Simulation summary

## monoclinic Pd₃AuIn₅Sn₃ (Cm), on the lattice of Cu3AuIn5Sn3
r2SCAN results
mean nearest-neighbor separation: 2.761 Å
mean distance between the palladium site and the 8 closest atoms: 2.762 Å

## cubic LuPt₂Al (Fm3̄m), on the lattice of ScPt2Al
r2SCAN results
mean nearest-neighbor separation: 2.750 Å
mean distance between the lutetium site and the 8 closest atoms: 2.750 Å

## tetragonal LaAgC (P4/nmm), on the lattice of LaAgO
r2SCAN results
mean nearest-neighbor separation: 2.617 Å
mean distance between the carbon site and the 4 closest atoms: 2.426 Å

## rhombohedral Al₇As₃Sb₄ (R3), on the lattice of Ga7As3Sb4
r2SCAN results
mean nearest-neighbor separation: 2.525 Å
mean distance between the aluminum site and the 4 closest atoms: 2.573 Å

## orthorhombic Co₂Ag₃Cu₃ (Amm2), +3% shear strain between [010] and [001]
PBEsol results
mean nearest-neighbor separation: 2.523 Å
shortest center-to-vertex distance in the Ag coordination polyhedron: 2.614 Å
maximum first-shell Ag–neighbour separation r_max: 2.964 Å

## orthorhombic TaMnIrNi (Pmmm), on the lattice of VMnIrNi
PBEsol results
mean nearest-neighbor separation: 2.558 Å
mean distance between the tantalum site and the 12 closest atoms: 2.571 Å

## tetragonal Ti₂RuSi₂ (P4/mbm), -2.4% uniaxial strain along [100], other dimensions held
r2SCAN results
mean nearest-neighbor separation: 2.429 Å
shortest center-to-vertex distance in the Ti coordination polyhedron: 2.546 Å
maximum first-shell Ti–neighbour separation r_max: 3.206 Å

## orthorhombic SrV₂O₄ (Cmcm), on the lattice of CaV2O4
PBEsol results
mean nearest-neighbor separation: 1.987 Å
mean distance between the strontium site and the 6 closest atoms: 2.404 Å

## rhombohedral Ga₇N₂P₂As₃ (R3m), +3.6% shear strain between [0001] and [1-100]
r2SCAN results
mean nearest-neighbor separation: 2.206 Å
shortest center-to-vertex distance in the As coordination polyhedron: 2.351 Å
maximum first-shell As–neighbour separation r_max: 2.441 Å

## monoclinic Ba₂ZnO₂Cl₂ (C2/m), on the lattice of Sr2ZnO2Cl2
HSE06 results
mean nearest-neighbor separation: 2.326 Å
mean distance between the barium site and the 3 closest atoms: 2.506 Å

## tetragonal Nb₂Co₂In (P4/mbm), +3% uniaxial strain along [100], other dimensions held
r2SCAN results
mean nearest-neighbor separation: 2.604 Å
shortest center-to-vertex distance in the Nb coordination polyhedron: 2.584 Å
maximum first-shell Nb–neighbour separation r_max: 2.635 Å

## monoclinic YCoNi₃Sn₆ (Cm), -3% biaxial strain in the (001) plane, other dimensions held
r2SCAN results
mean nearest-neighbor separation: 2.507 Å
shortest center-to-vertex distance in the Y coordination polyhedron: 3.113 Å
maximum first-shell Y–neighbour separation r_max: 3.624 Å

## rhombohedral ZrOI₂ (R3m), on the lattice of ThOI2
rev-vdW-DF2 results
mean nearest-neighbor separation: 2.741 Å
mean distance between the zirconium site and the 3 closest atoms: 2.329 Å

## rhombohedral KMoBr₆ (R3̄m), on the lattice of RbMoBr6
r2SCAN results
mean nearest-neighbor separation: 2.651 Å
mean distance between the potassium site and the 12 closest atoms: 3.742 Å

## tetragonal Ce₂Pt₄ZnSn₃ (P4̄m2), -2.25% biaxial strain in the (110) plane, other dimensions held
PBEsol results
mean nearest-neighbor separation: 2.690 Å
shortest center-to-vertex distance in the Sn coordination polyhedron: 2.501 Å
maximum first-shell Sn–neighbour separation r_max: 2.599 Å

## monoclinic Rb₂Al₂BiAsH₂ (Pm), -2.4% uniaxial strain along [010], other dimensions held
HSE06 results
mean nearest-neighbor separation: 2.164 Å
shortest center-to-vertex distance in the Al coordination polyhedron: 1.655 Å
maximum first-shell Al–neighbour separation r_max: 1.659 Å